First-principles data

B2 CoTi [Pm-3m] / r2SCAN+rVV10 (remark: doubtful) / spin polarization around the Fermi energy 66.51 %
Ba2O6RuTi [P4/mmm], lattice fixed to that of Sr2TiRuO6 / GGA-PBE (remark: doubtful) / spin polarization around the Fermi energy 15.97 % / largest atomic spin magnetic moment 0.278 μB
AgLi3Ni3O8 [R-3m], +3% equibiaxial strain in (0001) / GGA-PBE / spin polarization around the Fermi energy 50.01 % / largest atomic spin magnetic moment 0.614 μB
Fe2IrNi2Pd3 [Pmmm] / DFT-LDA / spin polarization around the Fermi energy -27.18 % / largest atomic spin magnetic moment 2.841 μB
CoMoSi [F-43m], lattice fixed to that of HfCoSi / DFT-LDA (remark: doubtful) / spin polarization around the Fermi energy 31.72 %
Cs2NaCoF6 [Fm-3m] / GGA-PBE / spin polarization around the Fermi energy -100 % / largest atomic spin magnetic moment 3.009 μB
CaBeTiPb2 [P4/nmm] / GGA-PBE / spin polarization around the Fermi energy -15.32 % / largest atomic spin magnetic moment 1.001 μB
Li8O6V [R-3], +2.25% equibiaxial strain in (0001) / GGA-PBEsol (remark: doubtful) / spin polarization around the Fermi energy 99.70 %
MoO6Pb2Ti [Fm-3m], lattice fixed to that of Ba2TiMoO6 / GGA-PBE (remark: doubtful) / spin polarization around the Fermi energy 22.45 % / largest atomic spin magnetic moment 0.537 μB
As2CuEr [P4/nmm] / GGA-PBE (remark: not the ground state; doubtful) / spin polarization around the Fermi energy -78.58 %
Cu2SiO4 [I41/amd], +0.75% uniaxial strain along [001] / GGA-PBEsol / spin polarization around the Fermi energy -5.18 % / largest atomic spin magnetic moment 0.581 μB / strain energy -0.172 meV per atom
Nb2S8TaV, sheet / GGA-PBEsol (remark: doubtful) / spin polarization around the Fermi energy 29.67 %
A15 AlV3 / GGA-PBE / spin polarization around the Fermi energy -1.94 % / largest atomic spin magnetic moment 0.284 μB
CeC3O6H3 [R3m], +1% equibiaxial strain in (0001) / GGA-PBEsol / spin polarization around the Fermi energy 92.47 % / largest atomic spin magnetic moment 0.959 μB / strain energy 0.615 meV per atom / average of the two in-plane principal stresses (tension taken as positive) 1.371 GPa
CoFe3Ni [Fmm2] / GGA-PBEsol / spin polarization around the Fermi energy -40.63 % / largest atomic spin magnetic moment 2.547 μB
Hf2NbTiO8 [P-42m] / GGA-PBEsol (remark: doubtful) / spin polarization around the Fermi energy 54.59 %
S2V, sheet / GGA-PBE / spin polarization around the Fermi energy 0.85 %
V3S4Se2 [P-3m1], +1.5% uniaxial strain along [11-20], other dimensions held / PBE+D3(BJ) / spin polarization around the Fermi energy 1.26 % / largest atomic spin magnetic moment 0.485 μB / strain energy 1.397 meV per atom / uniaxial stress (tension positive) 2.227 GPa
Bi2FeO6Ru [R3], -2% equibiaxial strain in (0001) / GGA-PBEsol / spin polarization around the Fermi energy 27.28 % / largest atomic spin magnetic moment 3.593 μB / strain energy 6.866 meV per atom / average of the two in-plane principal stresses (tension taken as positive) -4.351 GPa
GaSe4V [Cmmm] / GGA-PBEsol (remark: doubtful) / spin polarization around the Fermi energy 32.85 %
MoN2O2Y2 [P-6m2], P = 2.5 GPa / r2SCAN meta-GGA (remark: doubtful) / spin polarization around the Fermi energy -29.90 %
MnWSb2 [P-3m1], on the lattice of VWSb2 / LAK (remark: doubtful) / spin polarization around the Fermi energy 15.48 %
SrMnSi2 [I4/mmm], at 2 GPa / GGA-PBE / spin polarization around the Fermi energy -31.49 % / largest atomic spin magnetic moment 2.148 μB
CsCl-type CuGd, P = 4 GPa / DFT-LDA / spin polarization around the Fermi energy -8.24 % / largest atomic spin magnetic moment 6.940 μB